Task: estimate the PBEsol result for monoclinic Co₅Ru₂ [C2/m].
Answer: net spin moment 0.35 μB per atom

Task: estimate the optB88-vdW result for rhombohedral PdCu₂Zn₂ [R3̄m].
Answer: density of electronic states g(E) within roughly 0.2 eV on either side of the Fermi level 0.256 states/eV per atom

Q: What does SG4 give for monoclinic TaNbI₆Br₂ [C2] (+1.5% uniaxial strain parallel to [010]) (remark: doubtful)?
A: The hole effective mass (harmonic mean over directions) is 0.884 m_e.

Task: estimate the mBEEF result for tetragonal selenious anhydride [P4₂/mbc] (under 4.5 GPa).
Answer: absorption edge at α = 10 μm⁻¹ 4.315 eV, reflectance at 589 nm 14.48 %, refractive index at 589 nm 2.228, extinction coefficient k at 589 nm 0.000, refractive index at 193 nm 2.100 and extinction coefficient k at 193 nm 1.411
When SeO2 (P42/mbc) at ambient pressure is measured, the refractive index is 1.76 (at 589 nm).

Q: What does EAM (force field) give for FePd [Pmma]?
A: The lowest zone-center optical phonon frequency (negative if imaginary) is 92.82 cm^-1.

Task: estimate the HSE06+D3(BJ) result for monoclinic MnO₄ [P2/m] (opposite spins on successive (010) layers).
Answer: maximum local spin moment 2.737 Bohr magnetons

Task: estimate the r²SCAN result for orthorhombic Y₄Sb₃Te [Pmm2].
Answer: heat of formation -1.42 eV atom⁻¹

Q: What does r²SCAN+SOC give for tetragonal RhNi₂Cu₂Al₅ [P4mm] (-1% (001) biaxial strain)?
A: The cell volume per atom is 12.4 Å³/atom.